Calculated properties

At the r2SCAN+SOC level, a neutral B-site vacancy (site 1 of 2) in InB₄Sb₅ (Cm) (30-atom supercell, referenced to the pure elements) (remark: doubtful: it includes the strain energy of another functional's geometry) shows a formation energy of -0.36 eV.
At the DFT-PBEsol level, a neutral C-on-N antisite defect in a sheet of NiCuC₄N₄ (20-atom supercell, referenced to the pure elements) shows a formation energy of 3.79 eV.
At the HSE12 level, Rb₂AgNbS₄(100) (Fddd) (5.8 Å thick layer) shows an electron affinity of 3.08 eV.
At the DFT-PBEsol level, a neutral Nb-on-Ti antisite defect in TiNb₅Al₂C₄ (P3̄m1) (48-atom supercell, referenced to the pure elements) shows a formation energy of 0.50 eV.
According to GFN1-xTB (tight binding), SiGeC₂ (Pmn2₁) has an electron effective mass of 0.39 electron masses.
According to DFT-PBEsol, a neutral Ga-site vacancy (site 3 of 5) in Ga₅AlAs₂Sb₄ (Pmm2) (24-atom supercell, referenced to the pure elements) has a formation energy of 2.27 eV.
According to DFT-PBEsol, Ag₂TeS₃(010) (Cc) (5.7 Å thick layer) has a surface energy of 0.23 J/m².
At the DFT-r2SCAN level, Hf₄Sb₂AsP(112̄0) (P3̄m1) (9.5 Å thick layer) shows a work function of 4.06 eV.
At the DFT-HSE06 level, a neutral Hf-on-Ga antisite defect in Hf₆RuGa₂ (P6̄2m) (periodic cell with 27 atoms) shows a density of states within about 0.4 eV of the Fermi level of 0.724 states/eV per atom.
According to BEEF-vdW, a neutral Pd-on-Mg antisite (14-fold site) in Mg4Pt2PdAg (R-3m) (32-atom cell) has a density of states within about 0.4 eV of the Fermi level of 0.321 states/eV per atom.
According to DFT-r2SCAN, Cd substituting for Ga (site 4 of 4) in InGa4Al3As8 (Pm) (1 in 16) has a lattice constant a of 7.031 Å, a lattice constant b of 4.048 Å, a lattice constant c of 13.47 Å, a mean distance from the doped site to its 4 nearest neighbours of 2.608 Å and a change in volume per atom of 0.574 %.
At the DFT-r2SCAN level, a substitutional Se impurity at the O site (4-fold site) in RhPt₂ZnO₆ (Cmmm) (site fraction 1/18) shows a lattice constant a of 7.332 Å, a lattice constant b of 10.15 Å, a lattice constant c of 3.137 Å, a mean distance from the doped site to its 4 nearest neighbours of 2.336 Å and a change in volume per atom of 5.038 %.